Calculated properties

[r²SCAN] Fe3AuN (space group Pm-3m, no. 221), 197Au Mössbauer effect: ΔEQ(Au) = 0.00 mm/s
[r²SCAN] ScPtAuIn (space group F-43m, no. 216), 197Au Mössbauer effect: ΔEQ(Au) = 0.00 mm/s
[r²SCAN] La12Ni6Au (space group Im-3, no. 204), 197Au Mössbauer effect: ΔEQ(Au) = 0.00 mm/s
[r²SCAN] SrLaAuSn (space group F-43m), 197Au Mössbauer spectrum: ΔEQ(Au) = 0.00 mm/s
[r²SCAN] NiPdAuSn (space group F-43m, no. 216), 197Au Mössbauer effect: ΔEQ(Au) = 0.00 mm/s
[r²SCAN] ScCuAuAl (space group F-43m), 197Au Mössbauer spectrum: ΔEQ(Au) = 0.00 mm/s
[r²SCAN] VFe4Au (space group F-43m, no. 216), 197Au Mössbauer effect: ΔEQ(Au) = 0.00 mm/s
[r²SCAN] Mn2AuS4 (space group Fd-3m, no. 227), 197Au Mössbauer effect: ΔEQ(Au) = 0.00 mm/s
[r²SCAN+rVV10] BaSrAuAs (space group F-43m), 197Au Mössbauer spectrum: ΔEQ(Au) = 0.00 mm/s
[r²SCAN] YScPdAu (space group F-43m, no. 216), 197Au Mössbauer effect: ΔEQ(Au) = 0.00 mm/s
[r²SCAN] NiAuBi (space group F-43m), 197Au Mössbauer spectrum: ΔEQ(Au) = 0.00 mm/s
[r²SCAN] ZrAgAuIn (space group F-43m, no. 216), 197Au Mössbauer effect: ΔEQ(Au) = 0.00 mm/s
[r²SCAN] YNiAuIn (space group F-43m, no. 216), 197Au Mössbauer effect: ΔEQ(Au) = 0.00 mm/s